Calculated properties

compound & symmetry & case & method & remark & result \\
\hline
L12 NiFe$_3$ & Pm-3m & (111) face, 6.2 Å slab & PBEsol & - & density of states within about 0.2 eV of the Fermi level 1.317 states/eV per atom; spin polarisation near the Fermi level -63.25 %; largest spin moment on one atom 2.756 μB \\
MoSiC2 & P3m1 & (11-20) surface, 9.3 Å film & LDA & - & density of states within about 0.2 eV of the Fermi level 0.384 states/eV per atom \\
La3Sc & Imm2 & - & r²SCAN & - & density of states within about 0.2 eV of the Fermi level 1.563 states/eV per atom; mean Fermi velocity 2.230 10⁵ m/s \\
CrVP$_2$ (chromium vanadium phosphide) & Imm2 & (010) face, 4.7 Å slab & PBE & doubtful & density of states within about 0.2 eV of the Fermi level 1.357 states/eV per atom \\
AuSbTe$_2$ & R3m & (11-20) face, 8.3 Å slab & RPBE & - & density of states within about 0.2 eV of the Fermi level 0.577 states/eV per atom \\
B2 RuTi & Pm-3m & - & PBE & - & density of states within about 0.2 eV of the Fermi level 0.268 states/eV per atom; mean Fermi velocity 6.561 10⁵ m/s \\
Ag & R-3m & (0001) face, 7.1 Å slab & vdW-DF-cx & - & density of states within about 0.2 eV of the Fermi level 0.299 states/eV per atom \\
Heusler InAg$_2$Li & - & - & PBEsol & - & density of states within about 0.2 eV of the Fermi level 0.288 states/eV per atom; mean Fermi velocity 12.19 10⁵ m/s \\
Fe2GaN & P21 & (100) surface, 4.1 Å film & PBEsol & - & density of states within about 0.2 eV of the Fermi level 0.719 states/eV per atom; spin polarisation near the Fermi level -30.69 %; largest spin moment on one atom 2.259 μB \\
HfZrN$_2$ (hafnium zirconium nitride) & P4/mmm & (110) face, 9.1 Å slab & LDA & - & density of states within about 0.2 eV of the Fermi level 0.377 states/eV per atom \\
intermetallic CoPt$_2$Cu & Pmmm & (110) face, 6.5 Å slab & r²SCAN & - & density of states within about 0.2 eV of the Fermi level 0.645 states/eV per atom; largest spin moment on one atom 2.258 μB \\
intermetallic Ag$_2$CuSn & Pmmn & (100) face, 7.1 Å slab & PBE & doubtful & density of states within about 0.2 eV of the Fermi level 0.389 states/eV per atom \\